formula; space group; case; method; remark; result
TaF2(OH) → TaF2 + OH (gas phase); -; -; r2SCAN-D4//ωB97X-D3(BJ); "not checked against measurements; a ground state's spin is unsure"; 0 K bond dissociation energy 5.36 eV
amorphous InGaZnO_x (In/Ga/Zn molar ratio 2/1/2); -; "O atom (neighbours Ga at 1.87 Å (which has 4 O), Ga at 1.88 Å (4 O), Zn at 2.16 Å (5 O); 1.51 Å from the defect) at an O vacancy (charge +2; the missing O was bonded to 2 In, 1 Ga and 1 Zn; nearest metals Zn at 1.9 Å, Ga at 2.0 Å, In at 2.4 Å, In at 2.6 Å and Ga at 3.3 Å)"; r2SCAN with a full core hole; "such values missed their lab check; a learned potential made the glass"; "O K-edge XANES onset shift (same atom, with defect minus without) -0.46 eV; O K-edge XAS centroid shift vs. the same atom in the defect-free structure -0.65 eV"
bare Ru(0001); -; "reaction HfCp(OMe)3 → C8H13HfO3* + H* (by C-H scission; HfCp(OMe)3 = (cyclopentadienyl)trimethoxohafnium), 1.01 nm² cell"; RPBE//r2SCAN+rVV10; "r2SCAN+rVV10 missed its lab check on barriers; crowded by its periodic images"; "activation energy from the adsorbed state 0.92 eV; TS energy relative to separated reactants 1.29 eV"
InGaZnO4; P2/m, monoclinic; N–Zn defect pair (NO–ZnGa), Ga and Zn ordered in rows, charge +3, C1 symmetry; HSE06 at r2SCAN's lattice; -; mean separation of the defect's nitrogen atom from 2 neighbouring oxygen atoms 1.342 Å
ionizing collision of an electron with a free CdBr2 molecule producing CdBr + Br⁺ + 2e; -; -; B2GP-PLYP-D3(BJ)//ωB97X-D3(BJ); not checked against measurements; thermochemical reaction threshold ΔE(0 K) 15.03 eV
wurtzite GaN with Er on 25% of the cation sites; -; stress-free, one quasi-random Ga36Er12N48 cell; r2SCAN+rVV10; -; "effective coordination number around Ga 4.0; d_mean(Ga), bond length 1.963 Å; effective coordination number around Er 4.0; d_mean(Er), bond length 2.207 Å; effective coordination number around N 3.7; d_mean(N), bond length 1.996 Å"
(-111)-oriented monoclinic HfO2 after surface hydroxylation (2.3 × 10¹⁴ terminal and 2.3 × 10¹⁴ bridging OH groups/cm²); -; "Cl atom (in Cl2Hf; bonded to Hf, and to Hf of the surface) of the adsorbed product of the step O-H* + O-HfCl3* → (O)2HfCl2* + HCl (earlier: HfCl4 binds at O-H and loses Cl as HCl), coverage 0.76 per nm²"; HSE06 ΔSCF on r2SCAN+rVV10 geometries; "its lab check passed, but had no case like this; the product may have lower forms"; chlorine 2p3/2 ionisation energy referred to the adsorbate-free surface's vacuum level after calibration against a single measured line 204.68 eV
TiSi2; Fddd, orthorhombic; Mo_Ti at the (001) stacking fault, with a shift of 1/4[110], axes b < a < c; r2SCAN; not checked against measurements; segregation energy at the site closest to the fault plane (negative = bound) -0.079 eV